Computed values

When CrMgCl6 (R-3) is calculated with r²SCAN+SOC, the theoretical band gap is 0.0 eV.
When ordered In0.5Ga0.5S0.25Se0.75 (Pm) (-3% equibiaxial strain in (001), other strain components zero) is calculated with optB86b-vdW, the theoretical band gap is 1.1 eV.
When NiHf6Ge2 (P-62m) is calculated with optB86b-vdW, the theoretical band gap is 0.0 eV.
Experimentally, MgSe (zincblende, F-43m) has a band gap of 4.0 eV. We ran HSE06 on NiAs-type MgSe and found that its theoretical band gap is 3.4 eV.